Computed values

Within r²SCAN, Fe2AlSi (space group P4/mmm) is found to have a Vzz at the Si nucleus of -0.85 ×10²¹ V/m² and a (Vxx − Vyy)/Vzz at the Si site of 0.00.
Ni3Pt3Ga2 (space group Pmmm) was studied in r²SCAN (remark: metallic, and in good metals electrons carry most of the heat), where its ratio of bulk modulus to shear modulus equals 2.41, its longitudinal acoustic velocity equals 4.86 km/s, its transverse wave speed cT equals 2.51 km/s, its mean sound velocity vm equals 2.81 km/s, its characteristic Debye temperature Θ equals 355 K and its minimum lattice thermal conductivity equals 0.99 W m⁻¹ K⁻¹.
Within r²SCAN, Ta3Fe2Ru (space group P4/mmm) is found to have a product of resistivity and electron mean free path along the least favourable axis of 25.2 ×10⁻¹⁶ Ω m² and a transport spin polarization of 32 %.
Within r²SCAN, CaRh3Ga2 (space group P6/mmm) is found to have a plasma frequency of 5.29 eV, a vF,rms of 5.98 ×10⁵ m/s, a ρ0λ product of 12.2 ×10⁻¹⁶ Ω m², a lowest Drude plasma frequency of 3.41 eV, a maximum plasma frequency of 7.80 eV and a resistivity × MFP along the best axis of 6.27 ×10⁻¹⁶ Ω m².